Simulation summary

- Sn6As5 (space group C2/m): r2SCAN+rVV10 formation energy 0.00 eV atom⁻¹
- tetragonal ordered AuGa₀.₅Al₀.₅Se₂ (space group I4̄): r2SCAN+rVV10 energy above the ground-state hull 112 meV/atom, cohesion energy 3.59 eV atom⁻¹, ρ 6.97 g cm⁻³, ΔHf (incl. SOC) -0.425 eV atom⁻¹
- monoclinic IrPZr₂ (space group P2₁/m): r²SCAN principal EFG component Vzz at the P site -1.31 ×10²¹ V/m², asymmetry parameter η of the P EFG tensor 0.16
- rhombohedral ordered Cs₀.₅Rb₀.₃₇₅Na₀.₁₂₅Cl (space group R3̄m): r2SCAN+rVV10 shifted to the HSE06 gap optical absorption edge at 1 μm⁻¹ (direct transitions only) 6.16 eV, theoretical excess of the optical onset over the energy gap 0.04 eV, optical absorption edge at 10 μm⁻¹ (direct transitions only) 6.80 eV, α_dir(589 nm) 0.00 per μm, limiting efficiency of a 0.5-micrometre-thick solar cell based on the direct absorption spectrum 0.0 %
- rhombohedral O₆PbRe₂ (space group R3̄m): r²SCAN mean atoms-in-molecules (AIM) charge on Pb 1.46 e, mean atoms-in-molecules (AIM) charge on Re 2.60 e, mean atoms-in-molecules (AIM) charge on O -1.11 e
- BaCaAuSi3 (space group Fmmm): r²SCAN real part ε1 of the complex permittivity for 633 nm light 13, dielectric loss factor ε″ at 633 nm wavelength 16
- monoclinic Pd₂Zn (space group P2/m): r²SCAN partial DOS of Pd 4d states at EF per eV and Pd atom 0.34, partial DOS of Zn 3d states at EF per eV and Zn atom 0.006
- orthorhombic AuIrSe₃Sn (space group Cmcm): r²SCAN real part ε1 of the complex permittivity for 633 nm light 9.6, dielectric loss factor ε″ at 633 nm wavelength 17